According to PET-OMat-S (machine-learned potential), Co5PdNi6 (Cmmm) (remark: without LO-TO splitting) has a highest Γ-point phonon frequency of 267 cm-1. At the SevenNet-0 (machine-learned potential) level, La2NiSb (Pnma) (remark: without LO-TO splitting) shows a highest Γ-point phonon frequency of 162 cm-1. According to PET-OMAD-S (machine-learned potential), CdSbP (C2) (remark: without LO-TO splitting) has a highest Γ-point phonon frequency of 424 cm-1. At the r²SCAN level, the Co-Pt-Ni-Al compound CoPtNi2Al2 (P4mm) (remark: without LO-TO splitting) shows a highest Γ-point phonon frequency of 347 cm-1. At the PET-OMat-S+D3(BJ) (machine-learned potential) level, PdSe6I2 (P-1) (remark: doubtful: it relaxed to a cell whose proportions differ from the given one's by over 8%; without LO-TO splitting) shows a highest Γ-point phonon frequency of 261 cm-1. At the rVV10 level, Sr2TeBr2 (R-3m) (remark: without LO-TO splitting) shows a highest Γ-point phonon frequency of 156 cm-1. At the GGA-PBEsol level, MgLaPdSi2 (I-4m2) (remark: without LO-TO splitting) shows a highest Γ-point phonon frequency of 412 cm-1. According to GGA-PBEsol, the Ca-Y-Cu compound CaY2Cu6 (P6/mmm) (remark: without LO-TO splitting) has a highest Γ-point phonon frequency of 230 cm-1. According to rVV10, ZrReS4 (C2/m) (remark: without LO-TO splitting) has a highest Γ-point phonon frequency of 375 cm-1. According to MACE-MPA-0 (machine-learned potential), the Mn-Pt-Zn compound Mn2Pt5Zn (Pbam) (remark: without LO-TO splitting) has a highest Γ-point phonon frequency of 215 cm-1. According to GGA-PBEsol, Co3Cu2 (R-3m) (remark: without LO-TO splitting) has a highest Γ-point phonon frequency of 308 cm-1. According to GGA-PBEsol, the Co-Ni compound Co5Ni2 (C2/m) (remark: without LO-TO splitting) has a highest Γ-point phonon frequency of 273 cm-1. According to PET-OMat-S (machine-learned potential), Nb2RuCo3 (P63/mmc) (remark: without LO-TO splitting) has a highest Γ-point phonon frequency of 343 cm-1. According to PET-OMAD-S (machine-learned potential), the W-Mo compound W4Mo3 (C2/m) (remark: without LO-TO splitting) has a highest Γ-point phonon frequency of 238 cm-1. According to PET-MAD-S 1.6 (machine-learned potential), the hafnium nitride Hf3N (P6_322) (remark: without LO-TO splitting) has a highest Γ-point phonon frequency of 505 cm-1. According to PET-OMat-S (machine-learned potential), the La-Pd-Cu compound La2Pd2Cu (Immm) (remark: without LO-TO splitting) has a highest Γ-point phonon frequency of 166 cm-1.